DFT results

| Formula | Space group | Method | Interlayer slip barrier per unit area [meV/Å²] | Interlayer sliding barrier (at the harder gap if there are two) [meV/Å²] |
|---|---|---|---|---|
| orthorhombic PrTeSe2 | Cmcm | r2SCAN+D4 | 2.76 | 2.76 |
| monoclinic chromium zirconium telluride (CrZrTe4) | P2/m | r2SCAN+rVV10 | 3.25 | 3.25 |